{"compound": "Rb₂NaAlF₆", "space_group": "Fm-3m", "system": "using the K₂NaAlF₆ cell parameters", "method": "r²SCAN", "remark": "doubtful", "hole effective mass (harmonic mean over directions) [m₀]": 4.035}
{"compound": "ordered Hf₀.₅Zr₀.₅GeO₄", "space_group": "I-4", "method": "GGA-PBEsol", "remark": "doubtful", "hole effective mass (harmonic mean over directions) [m₀]": 1.443}
{"compound": "ordered Sn₀.₅Ge₀.₅O₂", "space_group": "C2/m", "method": "GGA-PBEsol", "remark": "doubtful", "hole effective mass (harmonic mean over directions) [m₀]": 2.930}
{"compound": "SiO2", "space_group": "Pna21", "system": "+2.25% shear strain between [100] and [010]", "method": "GGA-PBEsol", "hole effective mass (harmonic mean over directions) [m₀]": 2.774, "total energy per atom referenced to zero strain [meV/atom]": 0.756, "shear stress τ [GPa]": 0.830}